Relaxed structures from a DFT study of the etch step *Hf + *OH + HF(g) + NH3(g) → *Hf-F + H2O(g) + NH3(g) (HF turning OH into H2O, with NH3 as the proton's relay) on hydroxylated monoclinic HfO2(001), with 7.6 bridging OH per nm²

They can include metastable forms and reference structures, such as a clean host or a free molecule. Learned potentials proposed many of the starting structures, and made any amorphous part.

A slab (FH20Hf32NO72), relaxed in r2SCAN+rVV10 with the first 36 atoms held:
126
Lattice="10.179 0 0 0 10.3684 0 0 0 27.5" pbc="T T F"
H 3.292 1.962 6
H 8.381 1.962 6.001
H 3.289 7.146 6
H 8.379 7.145 6
O 3.831 1.323 6.473
O 8.92 1.323 6.473
O 3.829 6.508 6.472
O 8.919 6.507 6.472
H 0.565 0.193 6.641
H 5.654 0.192 6.641
H 0.564 5.377 6.64
H 5.653 5.374 6.643
O 4.339 3.886 6.775
O 9.429 3.885 6.775
O 4.34 9.069 6.774
O 9.429 9.069 6.774
O 1.188 0.791 7.1
O 6.277 0.791 7.099
O 1.187 5.975 7.099
O 6.276 5.973 7.1
Hf 2.993 4.966 7.691
Hf 8.083 4.966 7.691
Hf 2.994 10.15 7.691
Hf 8.083 10.15 7.691
Hf 5.069 2.405 7.925
Hf 10.159 2.406 7.924
Hf 5.069 7.59 7.924
Hf 10.158 7.59 7.924
O 1.733 3.438 8.218
O 6.823 3.437 8.218
O 1.733 8.621 8.218
O 6.823 8.621 8.218
O 3.591 1.225 9.029
O 8.681 1.225 9.029
O 3.591 6.409 9.028
O 8.681 6.409 9.028
O 4.034 3.888 9.312
O 9.123 3.887 9.313
O 4.034 9.071 9.312
O 9.124 9.072 9.31
O 0.814 1.644 9.836
O 5.904 1.643 9.836
O 0.814 6.828 9.835
O 5.904 6.827 9.835
Hf 2.464 2.77 10.202
Hf 7.552 2.771 10.204
Hf 2.462 7.956 10.202
Hf 7.553 7.955 10.201
Hf 4.698 0.217 10.656
Hf 9.79 0.217 10.655
Hf 4.699 5.402 10.655
Hf 9.789 5.4 10.655
O 1.299 4.258 10.944
O 6.387 4.259 10.949
O 1.3 9.446 10.945
O 6.385 9.44 10.948
O 3.129 1.327 11.599
O 8.219 1.326 11.598
O 3.13 6.511 11.597
O 8.218 6.51 11.596
O 3.625 3.837 11.877
O 8.71 3.838 11.882
O 3.623 9.023 11.878
O 8.712 9.021 11.87
O 0.358 0.899 12.54
O 5.451 0.902 12.535
O 0.361 6.082 12.531
O 5.452 6.089 12.535
Hf 2.056 4.948 12.817
Hf 7.142 4.947 12.82
Hf 2.056 10.132 12.821
Hf 7.148 10.134 12.816
Hf 4.289 2.399 13.275
Hf 9.378 2.399 13.278
Hf 4.284 7.585 13.276
Hf 9.38 7.583 13.266
O 0.86 3.51 13.622
O 5.956 3.502 13.626
O 0.867 8.679 13.613
O 5.95 8.697 13.631
O 2.711 1.282 14.173
O 7.797 1.28 14.175
O 2.707 6.465 14.169
O 7.803 6.469 14.171
O 3.171 3.946 14.436
O 3.17 9.131 14.44
O 8.274 9.129 14.424
O 8.263 3.95 14.45
O 5.004 1.755 15.281
O 10.079 1.782 15.276
O 4.992 6.947 15.268
O 10.083 6.941 15.268
Hf 1.674 2.766 15.542
Hf 1.669 7.949 15.545
Hf 6.772 7.951 15.529
Hf 6.767 2.76 15.556
Hf 3.738 0.214 15.795
Hf 8.837 0.206 15.785
Hf 3.741 5.402 15.784
Hf 8.835 5.399 15.787
O 0.482 4.408 16.337
O 5.566 4.403 16.326
O 0.514 9.624 16.28
O 5.547 9.572 16.349
H 6.208 5.084 16.642
O 2.394 1.303 16.721
O 7.504 1.303 16.729
O 7.392 6.4 16.699
O 2.393 6.476 16.719
H 1.122 10.239 16.741
H 1.104 5.03 16.771
H 6.181 10.2 16.751
O 8.033 8.988 16.9
O 2.922 3.853 16.997
O 8.025 3.86 17.025
O 2.91 9.034 16.999
H 3.462 3.193 17.438
H 8.592 3.185 17.408
H 3.461 8.398 17.461
H 7.832 8.955 17.864
H 7.161 6.122 18.548
F 7.331 8.787 19.411
N 6.995 6.362 19.533
H 7.179 7.756 19.539
H 6.06 6.062 19.785
H 7.649 5.844 20.107

A slab (FH20Hf32NO72), relaxed in r2SCAN+rVV10 with the first 36 atoms held:
126
Lattice="10.179 0 0 0 10.3684 0 0 0 27.5" pbc="T T F"
H 3.292 1.962 6
H 8.381 1.962 6.001
H 3.289 7.146 6
H 8.379 7.145 6
O 3.831 1.323 6.473
O 8.92 1.323 6.473
O 3.829 6.508 6.472
O 8.919 6.507 6.472
H 0.565 0.193 6.641
H 5.654 0.192 6.641
H 0.564 5.377 6.64
H 5.653 5.374 6.643
O 4.339 3.886 6.775
O 9.429 3.885 6.775
O 4.34 9.069 6.774
O 9.429 9.069 6.774
O 1.188 0.791 7.1
O 6.277 0.791 7.099
O 1.187 5.975 7.099
O 6.276 5.973 7.1
Hf 2.993 4.966 7.691
Hf 8.083 4.966 7.691
Hf 2.994 10.15 7.691
Hf 8.083 10.15 7.691
Hf 5.069 2.405 7.925
Hf 10.159 2.406 7.924
Hf 5.069 7.59 7.924
Hf 10.158 7.59 7.924
O 1.733 3.438 8.218
O 6.823 3.437 8.218
O 1.733 8.621 8.218
O 6.823 8.621 8.218
O 3.591 1.225 9.029
O 8.681 1.225 9.029
O 3.591 6.409 9.028
O 8.681 6.409 9.028
O 4.039 3.888 9.311
O 9.119 3.887 9.319
O 4.034 9.07 9.308
O 9.124 9.069 9.307
O 0.818 1.643 9.828
O 5.903 1.645 9.832
O 0.812 6.826 9.834
O 5.909 6.825 9.836
Hf 2.465 2.771 10.198
Hf 7.545 2.779 10.208
Hf 2.462 7.952 10.195
Hf 7.556 7.956 10.204
Hf 4.694 0.218 10.649
Hf 9.789 0.219 10.649
Hf 4.716 5.396 10.662
Hf 9.784 5.403 10.659
O 1.296 4.261 10.934
O 1.295 9.442 10.935
O 6.383 9.441 10.937
O 6.398 4.261 10.971
O 3.131 1.329 11.591
O 8.214 1.332 11.597
O 3.138 6.509 11.595
O 8.21 6.512 11.628
O 3.629 3.837 11.87
O 8.713 3.849 11.9
O 3.613 9.024 11.867
O 8.71 9.022 11.863
O 0.357 0.907 12.518
O 5.457 0.908 12.515
O 0.365 6.087 12.522
O 5.46 6.085 12.548
Hf 2.048 4.931 12.808
Hf 2.043 10.13 12.809
Hf 7.154 10.148 12.793
Hf 7.169 4.957 12.873
Hf 4.306 2.4 13.264
Hf 9.371 2.405 13.282
Hf 4.254 7.567 13.251
Hf 9.375 7.57 13.283
O 0.875 3.476 13.598
O 5.984 3.493 13.625
O 0.838 8.711 13.622
O 5.915 8.716 13.612
O 2.736 1.261 14.154
O 7.797 1.284 14.173
O 2.68 6.449 14.158
O 7.784 6.482 14.269
O 3.177 3.925 14.419
O 3.157 9.111 14.434
O 8.237 9.147 14.399
O 8.305 3.96 14.51
O 10.116 1.692 15.237
O 4.961 6.949 15.226
O 10.095 6.94 15.212
O 5.02 1.74 15.257
Hf 1.7 2.714 15.503
Hf 6.788 2.758 15.545
Hf 6.699 7.99 15.455
Hf 1.676 7.938 15.552
Hf 3.76 0.201 15.773
Hf 8.846 0.187 15.774
Hf 3.714 5.39 15.769
Hf 8.904 5.444 15.97
O 0.492 4.289 16.246
O 5.513 4.36 16.285
O 5.6 9.602 16.338
O 0.476 9.557 16.369
H 6.134 5.045 16.627
O 7.504 1.248 16.723
O 2.421 1.272 16.708
O 7.163 6.391 16.743
O 2.439 6.512 16.721
H 6.231 10.243 16.739
H 1.105 10.164 16.81
H 0.985 4.772 16.932
O 8.049 8.894 16.921
O 2.886 3.838 16.985
O 2.943 9.043 16.999
O 7.933 3.837 17.065
H 8.69 8.292 17.319
H 3.449 3.196 17.426
H 3.45 8.36 17.443
H 8.474 3.192 17.528
F 9.566 6.125 17.735
H 7.157 6.44 17.769
N 7.288 6.245 19.355
H 8.305 6.234 19.361
H 6.973 5.316 19.605
H 6.952 6.901 20.047

A slab (FH15Hf32O71), relaxed in r2SCAN+rVV10 with the first 36 atoms held:
119
Lattice="10.179 0 0 0 10.3684 0 0 0 27.5" pbc="T T F"
H 3.292 1.962 6
H 8.381 1.962 6.001
H 3.289 7.146 6
H 8.379 7.145 6
O 3.831 1.323 6.473
O 8.92 1.323 6.473
O 3.829 6.508 6.472
O 8.919 6.507 6.472
H 0.565 0.193 6.641
H 5.654 0.192 6.641
H 0.564 5.377 6.64
H 5.653 5.374 6.643
O 4.339 3.886 6.775
O 9.429 3.885 6.775
O 4.34 9.069 6.774
O 9.429 9.069 6.774
O 1.188 0.791 7.1
O 6.277 0.791 7.099
O 1.187 5.975 7.099
O 6.276 5.973 7.1
Hf 2.993 4.966 7.691
Hf 8.083 4.966 7.691
Hf 2.994 10.15 7.691
Hf 8.083 10.15 7.691
Hf 5.069 2.405 7.925
Hf 10.159 2.406 7.924
Hf 5.069 7.59 7.924
Hf 10.158 7.59 7.924
O 1.733 3.438 8.218
O 6.823 3.437 8.218
O 1.733 8.621 8.218
O 6.823 8.621 8.218
O 3.591 1.225 9.029
O 8.681 1.225 9.029
O 3.591 6.409 9.028
O 8.681 6.409 9.028
O 4.034 3.887 9.313
O 9.121 3.886 9.315
O 4.034 9.071 9.313
O 9.123 9.072 9.313
O 0.816 1.643 9.833
O 5.907 1.638 9.829
O 0.815 6.827 9.832
O 5.908 6.821 9.828
Hf 2.464 2.771 10.203
Hf 7.55 2.77 10.204
Hf 2.461 7.956 10.202
Hf 7.552 7.955 10.202
Hf 4.699 0.219 10.656
Hf 9.789 0.22 10.655
Hf 4.7 5.404 10.654
Hf 9.789 5.401 10.655
O 1.3 4.258 10.945
O 1.296 9.443 10.946
O 6.381 4.25 10.956
O 6.382 9.436 10.953
O 3.13 1.328 11.601
O 8.219 1.329 11.6
O 3.131 6.512 11.596
O 8.22 6.511 11.596
O 3.627 3.837 11.882
O 8.708 3.843 11.885
O 3.621 9.027 11.88
O 8.709 9.026 11.877
O 0.365 0.91 12.53
O 5.462 0.918 12.523
O 0.367 6.088 12.525
O 5.459 6.104 12.522
Hf 2.058 4.95 12.818
Hf 7.139 4.946 12.825
Hf 2.054 10.132 12.82
Hf 7.145 10.131 12.82
Hf 4.295 2.4 13.278
Hf 9.378 2.401 13.278
Hf 4.282 7.583 13.277
Hf 9.381 7.582 13.266
O 0.857 3.518 13.621
O 5.941 3.519 13.648
O 0.859 8.691 13.615
O 5.931 8.724 13.645
O 2.718 1.28 14.178
O 7.792 1.273 14.178
O 2.704 6.465 14.168
O 7.795 6.472 14.165
O 3.172 3.943 14.446
O 3.158 9.133 14.448
O 8.278 9.106 14.447
O 8.259 3.948 14.457
O 10.095 1.77 15.245
O 5.008 6.914 15.237
O 5.029 1.712 15.284
O 10.089 6.935 15.256
Hf 1.664 2.78 15.542
Hf 6.776 7.922 15.521
Hf 1.661 7.955 15.544
Hf 6.773 2.773 15.578
Hf 3.716 0.235 15.796
Hf 8.821 0.232 15.778
Hf 3.741 5.404 15.792
Hf 8.826 5.411 15.804
O 0.473 4.402 16.344
F 5.418 9.44 16.291
O 0.455 9.591 16.306
O 5.55 4.385 16.363
O 2.385 1.319 16.72
O 2.417 6.51 16.72
O 7.431 6.459 16.691
O 7.594 1.387 16.754
H 1.086 4.984 16.833
H 6.174 5.004 16.797
H 1.058 10.161 16.822
O 2.898 3.87 17.005
O 8.003 3.901 17.033
O 2.874 9.071 17.02
O 7.857 9.108 16.952
H 3.425 3.228 17.487
H 8.534 3.22 17.455
H 3.38 8.395 17.477
H 7.34 9.498 17.662

A slab (FH15Hf32O71), relaxed in r2SCAN+rVV10 with the first 36 atoms held:
119
Lattice="10.179 0 0 0 10.3684 0 0 0 27.5" pbc="T T F"
H 3.292 1.962 6
H 8.381 1.962 6.001
H 3.289 7.146 6
H 8.379 7.145 6
O 3.831 1.323 6.473
O 8.92 1.323 6.473
O 3.829 6.508 6.472
O 8.919 6.507 6.472
H 0.565 0.193 6.641
H 5.654 0.192 6.641
H 0.564 5.377 6.64
H 5.653 5.374 6.643
O 4.339 3.886 6.775
O 9.429 3.885 6.775
O 4.34 9.069 6.774
O 9.429 9.069 6.774
O 1.188 0.791 7.1
O 6.277 0.791 7.099
O 1.187 5.975 7.099
O 6.276 5.973 7.1
Hf 2.993 4.966 7.691
Hf 8.083 4.966 7.691
Hf 2.994 10.15 7.691
Hf 8.083 10.15 7.691
Hf 5.069 2.405 7.925
Hf 10.159 2.406 7.924
Hf 5.069 7.59 7.924
Hf 10.158 7.59 7.924
O 1.733 3.438 8.218
O 6.823 3.437 8.218
O 1.733 8.621 8.218
O 6.823 8.621 8.218
O 3.591 1.225 9.029
O 8.681 1.225 9.029
O 3.591 6.409 9.028
O 8.681 6.409 9.028
O 4.033 3.887 9.311
O 9.119 3.883 9.33
O 4.037 9.067 9.311
O 9.121 9.071 9.317
O 0.82 1.638 9.816
O 5.909 1.643 9.838
O 0.822 6.814 9.825
O 5.903 6.83 9.825
Hf 2.456 2.773 10.192
Hf 7.551 2.772 10.217
Hf 2.463 7.953 10.201
Hf 7.545 7.96 10.203
Hf 4.702 5.404 10.646
Hf 4.72 0.205 10.659
Hf 9.786 0.23 10.65
Hf 9.784 5.411 10.664
O 6.404 4.278 10.936
O 1.298 9.446 10.932
O 1.27 4.231 10.97
O 6.396 9.434 10.973
O 3.138 1.329 11.589
O 8.223 1.332 11.609
O 3.141 6.512 11.592
O 8.221 6.531 11.597
O 3.599 3.847 11.868
O 8.702 3.854 11.949
O 3.633 9.019 11.875
O 8.723 9.058 11.893
O 0.389 0.941 12.501
O 5.447 0.881 12.54
O 0.379 6.123 12.504
O 5.481 6.102 12.505
Hf 2.038 4.946 12.826
Hf 7.139 4.948 12.831
Hf 2.052 10.118 12.808
Hf 7.171 10.14 12.88
Hf 4.229 2.369 13.224
Hf 9.381 2.363 13.318
Hf 4.318 7.576 13.261
Hf 9.389 7.633 13.252
O 5.906 3.507 13.543
O 0.905 8.669 13.586
O 0.788 3.606 13.716
O 5.992 8.668 13.656
O 2.658 1.253 14.165
O 7.771 1.3 14.186
O 2.783 6.422 14.156
O 7.854 6.467 14.159
O 3.209 9.095 14.43
O 3.163 3.897 14.454
O 8.306 9.143 14.523
O 8.213 3.918 14.619
O 4.944 1.699 15.17
O 10.119 1.705 15.204
O 0.008 6.874 15.173
O 5.086 6.868 15.256
Hf 6.635 2.679 15.427
Hf 1.758 7.911 15.512
Hf 6.828 7.923 15.534
Hf 1.666 2.73 15.573
Hf 8.971 5.447 15.715
Hf 3.712 0.182 15.795
Hf 3.797 5.357 15.792
Hf 8.888 0.315 16.101
O 0.536 9.43 16.213
O 5.549 9.547 16.298
O 5.68 4.351 16.379
O 0.335 4.249 16.518
O 2.485 1.348 16.736
H 6.31 5.061 16.659
O 7.575 6.31 16.721
O 2.497 6.477 16.7
O 7.411 1.522 16.759
H 6.131 10.072 16.872
O 2.894 3.882 17.023
O 2.923 9.019 17.018
O 7.923 8.98 17.03
H 0.925 9.837 17.004
H 0.942 4.668 17.151
H 3.336 3.207 17.546
H 3.46 8.373 17.484
F 9.711 0.688 17.825
H 8.21 8.586 17.856
